Computed values

bare W(110), surface W atom (bonded to 10 W, and to O and N of the adsorbate; 0.1 Å above the adsorbate-free surface's top heavy atom) beside reacted N2O (split into N2 (on W) and O (on W)), coverage 0.88 per nm²
functional: PBEsol ΔSCF on r2SCAN+rVV10 geometries
remark: its lab check passed, but had no case like this; other products may be lower
EB(W 4f7/2) (EF = 0, calibrated to one experimental line): 31.82 eV
binding energy offset of the tungsten 4f7/2 photoemission peak from the substrate's own peak: 0.42 eV

α-cristobalite SiO2(101) with 4.9 Si-CH3 per nm², W atom (in F5W; bonded to 5 F, and to C of the surface) of reacted WF6 (split into CH3F5W (with CH3 from the slab, with no bond to the surface) and F (on Si)), coverage 0.61 per nm²
functional: r2SCAN ΔSCF on r2SCAN+rVV10 geometries
remark: its lab check passed, but had no case like this; its calibration, in a metal, may not carry over; other products may be lower; less sure, as electrons probably drifted into a level that the hole pulls down; functionals disagree widely; less sure for a transition metal in a compound
W 4f7/2 XPS binding energy referred to the vacuum level of the surface before adsorption and calibrated to a single measured peak: 43.04 eV

bare (010) surface of NiSi (space group Pnma, b < a and b < c), W atom (in Cl4W; bonded to 4 Cl, and to Si and 2 Ni of the surface) of reacted WCl6 (split into Cl4W (on Ni and Si) and 2 × Cl (on Si)), surface coverage 0.89 nm⁻²
functional: PBEsol ΔSCF on r2SCAN+rVV10 geometries
remark: its lab check passed, but had no case like this; the thin slab distorts; the surface is metastable, as it has a lower form; its calibration, in a metal, may not carry over; other products may be lower; less sure for a transition metal in a compound
EB(W 4f7/2) (EF = 0, calibrated to one experimental line): 32.20 eV

bare Ir(111), W atom (in Cl3OW; bonded to O and 3 Cl, and to 2 Ir of the surface) of reacted WOCl4 (split into Cl3OW (on Ir) and Cl (on Ir)), coverage 0.98 per nm²
functional: PBEsol ΔSCF on r2SCAN+rVV10 geometries
remark: its lab check passed, but had no case like this; its calibration, in a metal, may not carry over; other products may be lower; less sure for a transition metal in a compound
EB(W 4f7/2) (EF = 0, calibrated to one experimental line): 32.84 eV